{"formula": "SrCaIrZn", "sg": "No. 160", "xc": "r²SCAN+rVV10", "states at the Fermi level [per eV per atom]": 0.77}
{"formula": "HfGa2Al8", "sg": "No. 71", "xc": "r2SCAN meta-GGA", "states at the Fermi level [per eV per atom]": 0.37}
{"formula": "HfPd6Au2", "sg": "P42/mnm", "xc": "r2SCAN meta-GGA", "states at the Fermi level [per eV per atom]": 0.37}
{"formula": "YFe4Al8", "sg": "No. 139", "xc": "r2SCAN meta-GGA", "states at the Fermi level [per eV per atom]": 0.48}
{"formula": "Zr3Ni6As5", "sg": "No. 59", "xc": "r2SCAN meta-GGA", "states at the Fermi level [per eV per atom]": 0.49}
{"formula": "Nb3WSe8", "sg": "No. 8", "xc": "r²SCAN+rVV10", "states at the Fermi level [per eV per atom]": 0.15}
{"formula": "Mg5Au", "sg": "No. 63", "xc": "r2SCAN meta-GGA", "states at the Fermi level [per eV per atom]": 0.37}
{"formula": "Eu2Tc2O7 pyrochlore", "xc": "r2SCAN meta-GGA", "states at the Fermi level [per eV per atom]": 0.79}
{"formula": "ZrTaAl2", "sg": "Pnma", "xc": "r2SCAN meta-GGA", "states at the Fermi level [per eV per atom]": 0.41}
{"formula": "Mg3Co7B2", "sg": "No. 166", "xc": "r2SCAN meta-GGA", "states at the Fermi level [per eV per atom]": 0.36}
{"formula": "V2IrB2", "sg": "No. 58", "xc": "r2SCAN meta-GGA", "states at the Fermi level [per eV per atom]": 0.50}
{"formula": "Zr4NiZn3", "sg": "P4/mmm", "xc": "r2SCAN meta-GGA", "states at the Fermi level [per eV per atom]": 0.48}
{"formula": "NiPdZn2", "sg": "No. 123", "xc": "r2SCAN meta-GGA", "states at the Fermi level [per eV per atom]": 0.27}
{"formula": "La2RhPt6B", "sg": "No. 166", "xc": "r2SCAN meta-GGA", "states at the Fermi level [per eV per atom]": 0.60}
{"formula": "ordered Ta0.5Nb0.5C", "sg": "No. 166", "xc": "r2SCAN meta-GGA", "states at the Fermi level [per eV per atom]": 0.33}
{"formula": "Ti4Nb4Mo", "sg": "No. 139", "xc": "r2SCAN meta-GGA", "states at the Fermi level [per eV per atom]": 1.43}
{"formula": "BaPuO2", "sg": "No. 166", "xc": "r²SCAN+U", "states at the Fermi level [per eV per atom]": 0.32}
{"formula": "Y5Co", "sg": "C2/m", "xc": "r2SCAN meta-GGA", "states at the Fermi level [per eV per atom]": 0.68}
{"formula": "Ag4ZnGa3", "sg": "Immm", "xc": "r2SCAN meta-GGA", "states at the Fermi level [per eV per atom]": 0.26}
{"formula": "Hf6Fe5Rh", "sg": "No. 71", "xc": "r2SCAN meta-GGA", "states at the Fermi level [per eV per atom]": 0.41}
{"formula": "YIrAl4Ge2", "sg": "No. 166", "xc": "r2SCAN meta-GGA", "states at the Fermi level [per eV per atom]": 0.24}
{"formula": "CuAu4", "sg": "No. 139", "xc": "r2SCAN meta-GGA", "states at the Fermi level [per eV per atom]": 0.27}
{"formula": "Y2NiSn", "sg": "No. 11", "xc": "r2SCAN meta-GGA", "states at the Fermi level [per eV per atom]": 0.36}
{"formula": "NbV4Mo3", "sg": "Pmmm", "xc": "r2SCAN meta-GGA", "states at the Fermi level [per eV per atom]": 1.02}
{"formula": "Ti3WAl", "sg": "No. 12", "xc": "r2SCAN meta-GGA", "states at the Fermi level [per eV per atom]": 0.84}
{"formula": "Ag2MgSbSe4", "sg": "No. 82", "xc": "r²SCAN+rVV10", "states at the Fermi level [per eV per atom]": 0.47}
{"formula": "CoPd4Zn5", "sg": "No. 123", "xc": "r2SCAN meta-GGA", "states at the Fermi level [per eV per atom]": 0.33}
{"formula": "Ni4CuSi", "sg": "No. 12", "xc": "r2SCAN meta-GGA", "states at the Fermi level [per eV per atom]": 0.61}
{"formula": "Sc6TcTl2", "sg": "No. 189", "xc": "r2SCAN meta-GGA", "states at the Fermi level [per eV per atom]": 0.87}
{"formula": "CaAgBi", "sg": "No. 62", "xc": "r²SCAN+rVV10", "states at the Fermi level [per eV per atom]": 0.004}
{"formula": "Cr3Pt", "sg": "No. 223", "xc": "r2SCAN meta-GGA", "states at the Fermi level [per eV per atom]": 0.59}
{"formula": "ZrV2Fe9", "sg": "No. 166", "xc": "r2SCAN meta-GGA", "states at the Fermi level [per eV per atom]": 0.50}